{"formula": "wurtzite GaN", "sg": "P63mc", "case": "As on N's site next to P on N's site, charge +2, atom: Ga with 2 N at 1.85 Å, 1 P at 2.26 Å, 1 As at 2.33 Å and 1 Ga at 2.70 Å, 2.3 Å from the defect", "xc": "r2SCAN", "ground-state Bader charge of Ga [e]": 1.28, "Bader charge difference Δq of Ga (defective minus pristine crystal) [e]": -0.33}
{"formula": "IGZO", "sg": "P2/m", "case": "nitrogen atom occupying an oxygen lattice site complexed with a fluorine atom occupying an oxygen lattice site, Ga and Zn ordered in rows, charge 0, on the O site with 2 Ga at 1.88 to 2.15 Å and 2 Zn at 1.97 Å and the O site with 2 Ga at 1.89 to 1.90 Å and 2 Zn at 1.99 to 2.34 Å, atom: Ga with 1 N at 1.90 Å and 4 O at 1.90 to 2.32 Å, 1.9 Å from the defect", "xc": "r2SCAN", "ground-state Bader charge of Ga [e]": 1.83, "Bader charge difference Δq of Ga (defective minus pristine crystal) [e]": -0.10}
{"formula": "hydroxylated β-Ga2O3(010), with 5.8 terminal OH and 5.8 bridging OH per nm²", "case": "surface Ga atom (bonded to 6 O; 3.2 Å below the surface's top heavy atom; one of 4 alike)", "xc": "r2SCAN on r2SCAN+rVV10 geometries", "Bader charge on Ga in the ground state [e]": 2.00, "QTAIM charge of Ga in the presence of the core hole, including the hole's charge [e]": 2.41}
{"formula": "zinc-blende GaAs", "sg": "F-43m", "case": "Si on As's site, charge -1, atom: Ga with 1 Si at 2.37 Å and 3 As at 2.47 Å, 2.4 Å from the defect", "xc": "r2SCAN", "ground-state Bader charge of Ga [e]": 0.49, "Bader charge difference Δq of Ga (defective minus pristine crystal) [e]": -0.18}